Calculated properties

With r2SCAN, we obtain for Bi1 Sc8 Sn3 in I4mm, #107 a cell volume per atom of 24 Å³ per atom.
Calculations on Fe1 Ta1 V1 in Imma, #74 with r2SCAN yield a cell volume per atom of 14 Å³ per atom.